SrCu2GeS4 (P3_221) by r²SCAN -> magnetization M 0.00 μB/atom
Hf3SiN2 (P6_3/mmc) by r²SCAN -> magnetization M 0.00 μB/atom